According to DD-RSH-CAM, the Be_W defect in O3W (space group No. 14) (remark: this charge state isn't settled) has a distance between Be and its nearest neighbor O in the -4 charge state of 1.54 Å and an off-center displacement of Be (charge state -4) of 0.88 Å.
At the DFT-HSE06 level, the Be_Zr defect in ordered Hf0.5Zr0.5O2 (space group No. 65) shows a distance between Be and its nearest neighbor O in the +3 charge state of 1.56 Å, an off-center displacement of Be (charge state +3) of 1.34 Å, a distance between Be and its nearest neighbor O in the +2 charge state of 1.60 Å, an off-center displacement of Be (charge state +2) of 0.93 Å, a distance between Be and its nearest neighbor O in the -2 charge state of 1.58 Å and an off-center displacement of Be (charge state -2) of 1.08 Å.